First-principles data

1. C5GeSi4Sn2 (P3m1): r2SCAN+rVV10 N(E) within ~0.4 eV of E_F 0.144 states/eV per atom
2. Ga4GeTe7 (P-3m1): DFT (LDA) N(E) within ~0.4 eV of E_F 0.465 states/eV per atom
3. FeNiPt2 (Cmmm), +2% biaxial strain in the (001) plane: DFT (r2SCAN) N(E) within ~0.4 eV of E_F 0.857 states/eV per atom, highest spin magnetic moment among all atomic sites 3.319 μB
4. Co8GeSi3 (Pm), spins alternating (010) planes: DFT (PBEsol) N(E) within ~0.4 eV of E_F 1.035 states/eV per atom, highest spin magnetic moment among all atomic sites 0.000 μB, energy relative to the ferromagnetically initialized state 3.83 meV per Co atom
5. FeW (Cmmm), -3.6% biaxial strain in the (001) plane: WC N(E) within ~0.4 eV of E_F 0.781 states/eV per atom, highest spin magnetic moment among all atomic sites 1.901 μB
6. Fe2AsSb (Amm2): DFT (PBE) N(E) within ~0.4 eV of E_F 0.941 states/eV per atom, DOS spin polarization near E_F -38.40 %, highest spin magnetic moment among all atomic sites 1.217 μB
7. TiVSn2S8 (C2/m): DFT (PBEsol) N(E) within ~0.4 eV of E_F 0.396 states/eV per atom, DOS spin polarization near E_F 40.99 %, highest spin magnetic moment among all atomic sites 0.830 μB
8. C3Ge3Nb2Si4 (P3m1): PBE+SOC N(E) within ~0.4 eV of E_F 0.304 states/eV per atom
9. AlB2N3 (P3m1): WC (remark: doubtful: the average over energy may be far from the value at the Fermi level itself, and can even change the other way) N(E) within ~0.4 eV of E_F 0.194 states/eV per atom
10. WO2 (Pa-3): DFT (PBEsol) N(E) within ~0.4 eV of E_F 0.981 states/eV per atom
11. MnFeGa4O8 (F-43m), at 9 GPa: revTPSS (remark: doubtful) N(E) within ~0.4 eV of E_F 0.657 states/eV per atom
12. Hf2NbVO8 (Cmm2), -3% uniaxial strain along [100]: DFT (PBEsol) (remark: doubtful) N(E) within ~0.4 eV of E_F 0.311 states/eV per atom, DOS spin polarization near E_F 95.33 %, energy difference ΔE with respect to the unstrained lattice 14.87 meV per atom
13. CoNb3S6 (P6322), +1.5% biaxial strain in the (0001) plane: DFT (LDA) N(E) within ~0.4 eV of E_F 0.519 states/eV per atom
14. IrO2 (Pa-3): DFT (PBE) (remark: doubtful) N(E) within ~0.4 eV of E_F 0.614 states/eV per atom
15. HfN4NbTa2 (P3m1), P3m1 order with 20% unlike pairs: DFT (PBEsol) N(E) within ~0.4 eV of E_F 0.227 states/eV per atom
16. BiGeInTe4 (P2): DFT (LDA) N(E) within ~0.4 eV of E_F 0.323 states/eV per atom